First-principles data

gas-phase HCl oxidative addition at the rhodium center of [Rh(acac)(CO)] affording [RhH(acac)Cl(CO)] (acac: acetylacetonate) was studied in collision theory for hard spheres 5 Å across (remark: not checked against measurements; no saddle was found, and the real rate may be far lower; one step's saddle wasn't found in DFT; may be far slower at low pressure), where its log10 of the upper-bound bimolecular rate constant in cm³/(molecule·s) at 100 °C (high-pressure limit) equals -9.4, its log10 of the upper-bound bimolecular rate constant in cm³/(molecule·s) at 200 °C (high-pressure limit) equals -9.4, its log10 of the upper-bound bimolecular rate constant in cm³/(molecule·s) at 300 °C (high-pressure limit) equals -9.3 and its log10 of the upper-bound bimolecular rate constant in cm³/(molecule·s) at 400 °C (high-pressure limit) equals -9.3.

Within B3LYP-D4/C-PCM, TS1 for Si-N hydrolysis of Si(NH$_{2}$)$_{3}$-N(CH$_{3}$)SiH$_{3}$ (SiCN cluster model) in water (3 further explicit waters, in pure water, associative path; at this point: Si-O forms) is found to have a r(Si–N_leaving) of 1.737 angstrom, an imaginary frequency magnitude of 112 cm⁻¹, a Si···O distance for the bond being formed of 2.622 angstrom and an attack angle relative to the bond to the leaving group of 174 °.

Within r2SCAN, an O atom (bonded to 2 Ga and 1 Zn; 3.03 Å from the defect) at interstitial H (charge -1; as H on metal; nearest metals Zn at 1.7 Å, Zn at 1.8 Å, Zn at 1.9 Å, Ga at 3.1 Å and Ga at 3.5 Å) in a-GaZnO (Ga:Zn = 2:1) (remark: such values missed their lab check; a learned potential made the glass; usually not the lowest form at this charge; includes a lasting rearrangement of the glass) is found to have a ¹⁷O quadrupole coupling C_Q (eQV_zz/h) of 6.12 MHz and an EFG asymmetry parameter η of 0.41.

Within r²SCAN ΔSCF on r²SCAN+rVV10 geometries, a C atom (in C6H18N3Si; bonded to 3 H and N; C-N 1.48 Å; one of 5 alike) of reacted SiH(NMe2)3 (split into C6H18N3Si (on Ru) and H (on Ru)) on clean Ru(0001) (coverage 0.99 × 10¹⁴ cm⁻²) (remark: its lab check passed, but had no case like this; other products may be lower) is found to have a C 1s binding energy (referenced to the Fermi level, calibrated to one measured line) of 285.42 eV.

A C atom (bonded to 3 H and C; C-C 1.53 Å; one of 2 alike) of intact adsorbed AlEt3 on bare Si(100), with buckled dimers (p(2×2)) (coverage 0.85 per nm²) was studied in PBEsol ΔSCF on r²SCAN+rVV10 geometries (remark: not checked against measurements; at best metastable, as a reacted form is lower), where its C 1s BE shift from gas-phase Et3Al (reference atom: C bonded to 3 H and C) equals -1.45 eV.

A Ga atom (bonded to 4 O at 1.83 to 1.87 Å) (the higher in coupling of 2 such) in reduced-density amorphous InGaZnO$_{4}$ (ρ = 4.75 g cm⁻³) (defect-free quenched configuration #5) was studied in r²SCAN with semicore states (remark: such values missed their lab check; a learned potential made the glass), where its ⁷¹Ga NMR quadrupolar coupling parameter C_Q equals 8.4 MHz.

Within r²SCAN+rVV10//rev-vdW-DF2, the reaction SiHN(CH3)2* → SiN(CH3)2* + H* on Si-terminated ZrSi2(021) (axes c < a < b) (remark: not checked against measurements) is found to have a ΔE$_{r}$ (each adsorbed species calculated separately) of -0.71 eV.

The etch step (*O)SiF3 + HF(g) → *OH + SiF4(g) (HF breaking the last Si-O back bond, with a neighbouring group of the surface as the proton's relay; once the site has reacted with 2 HF) on amorphous SiO$_{2}$ with 1.4 × 10¹⁴ free OH groups/cm² (scission of the 1.59 Å bond at the Si with starting bonds Si-F 1.56, 1.57, 1.58 Å and Si-O 1.59 Å, in-plane cell area 1.45 nm²) was studied in transition-state theory on RPBE//r²SCAN+rVV10 (remark: r2SCAN+rVV10 missed its lab check on barriers; a lower path may exist; one patch of a glass that a learned potential made; one site of one small amorphous model; the surface is metastable, as it has a lower form), where its common logarithm of the rate in s⁻¹ per empty site for crossing the barrier from the gas at 1 Torr and 25 °C equals -27.8, its common logarithm of the rate in s⁻¹ per empty site for crossing the barrier from the gas at 1 Torr and 250 °C equals -14.9, its common logarithm of the rate in s⁻¹ per empty site for crossing the barrier from the gas at 1 Torr and 600 °C equals -8.0 and its log base 10 of the per-second reaction rate constant of the adsorbed species at 25 °C equals -20.7.

Within r²SCAN+rVV10//rev-vdW-DF2, the surface reaction C$_{2}$H$_{5}$_ads → CH$_{3}$_ads + CH$_{2}$_ads on CoSi$_{2}$(111), Si termination (remark: not checked against measurements) is found to have a ΔE$_{r}$ (each adsorbed species calculated separately) of 0.04 eV.

an extra H atom at an interstitial site in an amorphous SiO$_{2}$ stack between TaN(001) electrodes, O-enriched by 4.0 per nm² (1.6 Å from the outermost electrode layer at interface 1, areal density 8.0×10¹³ cm⁻²) was studied in HSE06 (remark: one site in one model; not checked against measurements), where its E$_{form}$ (E$_{F}$ = electrode Fermi level, μ referenced to molecular H$_{2}$) equals 0.07 eV.

A Zn atom (bonded to 3 O; to 4 O without the defect; 1.71 Å from the defect) at an O vacancy (charge 0; the missing O was bonded to 3 In and 1 Zn; nearest metals Zn at 1.7 Å, In at 1.8 Å, In at 2.2 Å, In at 2.6 Å and Zn at 3.5 Å) in amorphous In-Ga-Zn oxide (In:Ga:Zn = 2:1:1) was studied in HSE06 on r²SCAN geometries (remark: such values missed their lab check; a learned potential made the glass; the sign means little, as η is near 1), where its ⁶⁷Zn quadrupole coupling constant (C_Q) equals 16.4 MHz.

Within r²SCAN+rVV10, a gain peak (mostly the bend of NH bonded to Al and Si) in the infrared difference spectrum (after less before, reacting groups only, field normal to the surface, 20 cm-1 line width) of the step N-H* + SiMe3(NMe2) → N-SiMe3* + HNMe2 on AlN(10$\bar{1}$0) slab with a single H adsorbed on every top-layer N and a single NH$_{2}$ on every top-layer Al (cell covering 0.9 square nanometres) (remark: the product may have lower forms) is found to have a harmonic frequency of 1185 cm⁻¹.

The reaction O-H* + HfI4 → O-HfI3* + HI on amorphous Al2O3 with 7.2 OH per nm² (1.11 nm² cell, gas at 10 Pa) was studied in transition-state theory on rev-vdW-DF2//r²SCAN+rVV10 (remark: not checked against measurements; one patch of a glass that a learned potential made; other bonds change too; the slab has a lower form), where its −k$_{B}$ d ln k$_{des}$/d(1/T) of the gaseous product at 250 °C equals 0.34 eV and its common logarithm of k$_{des}$ in s⁻¹ for the volatile product at 250 °C equals 11.8.

In-Ga-Zn-O in the amorphous phase, cation composition In:Ga:Zn = 10:1:1 was studied in r2SCAN (remark: a learned potential made the glass), where its electronic dielectric constant ε$_{∞}$ equals 4.41 and its density equals 6.57 g/cm³.

Within PBEsol on r²SCAN+rVV10 geometries, the 180° domain wall on the (10$\bar{1}$0) plane in wurtzite Al$_{0.741}$Sc$_{0.130}$Y$_{0.130}$N (inversion boundary IDB* with zigzag structure, one sample of random alloy disorder on 216 sites) (remark: not checked against measurements) is found to have a domain wall energy of 146 mJ/m² and an average barrier to domain-wall displacement by one step with the wall constrained to stay planar of 349 mJ/m².

BrCY in C2/m, monoclinic (structure optimized with r2SCAN, axes chosen so that c > a > b) was studied in LAK + Boltzmann transport with a constant mean free path (remark: the same calculation in r2SCAN missed its lab check; without dispersion, so weakly bound layers or chains may lie too far apart; so anisotropic that a polycrystal's value can lie far from the mean; numerically unsure, as it hardly conducts in one direction), where its single-band carrier concentration at 295 K from the absolute value of the mean R$_{H}$ equals 1.13 ×10²² cm⁻³.